Simulation summary

Crystal  Space group  Method  Remark  Result
orthorhombic Ca4 Ge1 O8 Si1  F222  r2SCAN+D3(BJ)  -  reciprocal of the direction-averaged inverse hole effective mass 1.750 m_e
orthorhombic Br5 Cs1 In1 Rb1  Pmmm  r2SCAN  doubtful  reciprocal of the direction-averaged inverse hole effective mass 1.212 m_e
LuScO3  P21/m  AM05  -  reciprocal of the direction-averaged inverse hole effective mass 1.030 m_e
triclinic Li2 Na2 S3 Se1 Zr1  P1  r2SCAN  doubtful  reciprocal of the direction-averaged inverse hole effective mass 2.370 m_e
monoclinic K4 O1 Pd2 S5  Cm  BLYP  -  reciprocal of the direction-averaged inverse hole effective mass 1.666 m_e
tetragonal Cs1 Ga2 O4 Rb1  I$\bar{4}$  PBEsol  -  reciprocal of the direction-averaged inverse hole effective mass 2.179 m_e; shear modulus (VRH average) 26.87 GPa; E$_{Hill}$ 71.39 GPa; C11 137.0 GPa; C12 40.18 GPa; C13 56.05 GPa
CsInS2  R-3m  r2SCAN+rVV10  -  reciprocal of the direction-averaged inverse hole effective mass 0.722 m_e
SbGa2Al3As6  P3m1  HSE06  doubtful: the gap is so narrow that the bands may be inverted  reciprocal of the direction-averaged inverse hole effective mass 0.573 m_e
RaPdO3  P63mc  r2SCAN+D3(BJ)  -  reciprocal of the direction-averaged inverse hole effective mass 1.775 m_e
orthorhombic Be2 N3 P1  Cmc2$_{1}$  vdW-DF3-opt2  -  reciprocal of the direction-averaged inverse hole effective mass 0.987 m_e
triclinic K2 S3 Se1 Si1 Sr1  P1  rev-vdW-DF2  -  reciprocal of the direction-averaged inverse hole effective mass 1.347 m_e
rhombohedral Cs4 Hg1 P2  R$\bar{3}$m  PBEsol  -  reciprocal of the direction-averaged inverse hole effective mass 1.058 m_e; shear modulus (VRH average) 6.51 GPa; E$_{Hill}$ 16.98 GPa; C11 24.31 GPa; C12 10.10 GPa
monoclinic Al5 As2 N2 P1  Cm  LDA  -  reciprocal of the direction-averaged inverse hole effective mass 0.421 m_e
triclinic Br4 I2 In1 Rb2 Sc1  P$\bar{1}$  r2SCAN  -  reciprocal of the direction-averaged inverse hole effective mass 0.747 m_e; highest phonon frequency at q = 0 for the cell used in the calculation 233.6 cm-1; formation energy referenced to the R$\bar{3}$ phases of Rb$_{2}$ScInI$_{6}$ and Rb$_{2}$ScInBr$_{6}$ -6.069 meV atom⁻¹
tetragonal ordered AlP$_{0.8}$As$_{0.2}$  I$\bar{4}$m2  mTASK  -  reciprocal of the direction-averaged inverse hole effective mass 0.423 m_e
rhombohedral Ac1 Br1 Mg1 Si1  R$\bar{3}$m  vdW-DF2  -  reciprocal of the direction-averaged inverse hole effective mass 0.635 m_e
monoclinic magnesium tungstate (MgWO$_{4}$)  C2/c  r2SCAN+rVV10  doubtful  reciprocal of the direction-averaged inverse hole effective mass 1.498 m_e
rhombohedral Ba2 Br6 Rb1 Tl1  R3  WC  -  reciprocal of the direction-averaged inverse hole effective mass 7.468 m_e
tetragonal Ag1 S2 Y1  P$\bar{4}$2$_{1}$m  r2SCAN+D3(BJ)  -  reciprocal of the direction-averaged inverse hole effective mass 0.658 m_e
monoclinic Br2 I1 Sc1  C2/m  TASK  -  reciprocal of the direction-averaged inverse hole effective mass 0.349 m_e
rhombohedral F6 Mn1 Pb1  R$\bar{3}$m  PBEsol  doubtful  reciprocal of the direction-averaged inverse hole effective mass 3.482 m_e
tetragonal Br1 Cl4 I1 Rb2 Se1  I4mm  EV93  -  reciprocal of the direction-averaged inverse hole effective mass 1.548 m_e
monoclinic Cd3 S2 Se1 Te1 Zn1  Cm  r2SCAN  -  reciprocal of the direction-averaged inverse hole effective mass 0.297 m_e; highest phonon frequency at q = 0 for the cell used in the calculation 269.5 cm-1; formation energy referenced to the Cm phases of Zn$_{4}$SeS$_{2}$Te and Cd$_{4}$SeS$_{2}$Te 27.87 meV atom⁻¹
monoclinic Ge1 Hf1 N4 Sn2  Cm  r2SCAN  -  reciprocal of the direction-averaged inverse hole effective mass 0.538 m_e
Li5H4F  C2/m  PBEsol  -  reciprocal of the direction-averaged inverse hole effective mass 0.768 m_e
Pb2Sn2MgTe5  R3m  HLE17  -  reciprocal of the direction-averaged inverse hole effective mass 0.192 m_e
SrZrP2O8  C2/m  SOGGA  doubtful  reciprocal of the direction-averaged inverse hole effective mass 5.423 m_e
tetragonal Ca1 Sc2 Se4  I422  LDA  -  reciprocal of the direction-averaged inverse hole effective mass 0.884 m_e
Zr3Se3S2Te  P1  rVV10  doubtful: the gap is so narrow that the bands may be inverted  reciprocal of the direction-averaged inverse hole effective mass 0.336 m_e
orthorhombic Ca2 Mg1 O4 V1  Cmmm  HISS  not the ground state; doubtful  reciprocal of the direction-averaged inverse hole effective mass 5.067 m_e
rhombohedral ordered In$_{1.5}$Al$_{0.5}$O$_{3}$  R$\bar{3}$  r2SCAN+D3(BJ)  doubtful  reciprocal of the direction-averaged inverse hole effective mass 4.119 m_e
In2Al2PSb3  Pmm2  PBEsol  doubtful  reciprocal of the direction-averaged inverse hole effective mass 0.102 m_e